Formula & System & Functional & Remark & Result \\
\hline
IrH(CO)2 adsorbed on Ir(111) & - & optB88-vdW//rev-vdW-DF2 & the same calculation in rev-vdW-DF2 missed its lab check & reaction energy to form it from solid iridium and gaseous CH₄, H₂O and H₂ 2.15 eV \\
CH₃CHC(ads) on Ni(111) & - & rev-vdW-DF2 & this method missed its lab check & formation energy with CH₄(g) and H₂(g) as reference states 2.43 eV \\
RhI adsorbed on Si-terminated MnP-type RhSi(011) (axes b < a < c) & - & rev-vdW-DF2 & this method missed its lab check & ΔE_f (vs. Rh(s), HI(g), H₂(g)) -1.32 eV \\
SiH₂Cl adsorbed on the silicon-terminated (112) face of tetragonal MoSi₂ already covered with 12.1 oxygen atoms per square nanometer & 1.24 nm² cell & rev-vdW-DF2 & this method missed its lab check on clean surfaces; the surface itself rearranges; the layer has a lower arrangement that the search missed; may include a further rebuilding of the surface & formation energy w.r.t. SiH₄(g) + HCl(g) + H₂(g) -1.11 eV \\
CCHCHCHC adsorbed on the Al-terminated θ-CuAl₂(001) surface & - & rev-vdW-DF2 & this method missed its lab check & formation energy with CH₄(g) and H₂(g) as reference states 5.99 eV \\
cyclo-BBB adsorbed on Ru(101̄5) & - & rev-vdW-DF2 & this method missed its lab check & formation energy with BH₃(g) and H₂(g) as reference states -4.38 eV \\
amorphous indium zinc oxide (In:Zn = 1:1 in atomic ratio) with interstitial oxygen & at a site where it rests at charge 0 as a peroxide ion, with O bonded to Zn at 1.98 Å, Zn at 2.10 Å, In at 2.62 Å, and O bonded to Zn at 2.03 Å, In at 2.11 Å, Fermi level at the conduction band minimum, against ½O2 & r²SCAN & a learned potential made the glass; not checked against measurements, and a related check on crystals missed; one site in one model & E^f (q = 0) 0.81 eV; E^f (q = -2) 0.10 eV \\
a-Al₂O₃/a-InGaZnO₄ interface with a nearby oxygen vacancy & 3.9 Å into the amorphous InGaZnO4 from interface 2, at a site bonded to 3 Ga + 1 Zn, Fermi level at the VBM of amorphous InGaZnO4, against O2 molecules & HSE & one site in one model; not converged with the cell's size; an unsure charge correction; a lower structure may be missing; not checked against measurements & defect formation energy E_f for q = +2 -2.49 eV \\